Q: What does DFT-r2SCAN give for Cs$_{4}$Zn$_{2}$PbSn in Amm2?
A: The average volume of cesium atoms by Bader partitioning is 44.9 Å^3, the average volume of zinc atoms by Bader partitioning is 33.2 Å^3, the average volume of lead atoms by Bader partitioning is 56.5 Å^3 and the average volume of tin atoms by Bader partitioning is 55.2 Å^3.

Task: estimate the r2SCAN+rVV10 result for CsInSe$_{2}$ in C2/c.
Answer: average volume of cesium atoms by Bader partitioning 39.0 Å^3, average volume of indium atoms by Bader partitioning 20.8 Å^3 and average volume of selenium atoms by Bader partitioning 40.5 Å^3

Task: estimate the DFT-r2SCAN result for CsRbMgF$_{4}$ in I4mm.
Answer: average volume of cesium atoms by Bader partitioning 32.2 Å^3, average volume of rubidium atoms by Bader partitioning 25.2 Å^3, average volume of magnesium atoms by Bader partitioning 4.6 Å^3 and average volume of fluorine atoms by Bader partitioning 15.0 Å^3

Task: estimate the r2SCAN+rVV10 result for Sr$_{3}$Y$_{4}$Te$_{8}$ in C2/m.
Answer: average volume of strontium atoms by Bader partitioning 19.1 Å^3, average volume of yttrium atoms by Bader partitioning 17.7 Å^3 and average volume of tellurium atoms by Bader partitioning 47.4 Å^3

Q: What does DFT-r2SCAN give for Bi$_{2}$S$_{6}$O$_{21}$ in P$\bar{1}$?
A: The average volume of bismuth atoms by Bader partitioning is 16.3 Å^3, the average volume of sulfur atoms by Bader partitioning is 3.7 Å^3 and the average volume of oxygen atoms by Bader partitioning is 15.6 Å^3.

Q: What does DFT-r2SCAN give for La$_{4}$Re$_{6}$O$_{19}$ in I23?
A: The average volume of lanthanum atoms by Bader partitioning is 18.6 Å^3, the average volume of rhenium atoms by Bader partitioning is 10.2 Å^3 and the average volume of oxygen atoms by Bader partitioning is 12.4 Å^3.

Task: estimate the DFT-r2SCAN result for ordered ZrSb$_{0.5}$P$_{0.5}$ in P6$_{3}$/mmc.
Answer: average volume of zirconium atoms by Bader partitioning 14.7 Å^3, average volume of antimony atoms by Bader partitioning 31.7 Å^3 and average volume of phosphorus atoms by Bader partitioning 24.1 Å^3

Q: What does DFT-r2SCAN give for NbV4Ir5 in P4/mmm?
A: The average volume of niobium atoms by Bader partitioning is 12.8 Å^3, the average volume of vanadium atoms by Bader partitioning is 9.0 Å^3 and the average volume of iridium atoms by Bader partitioning is 18.5 Å^3.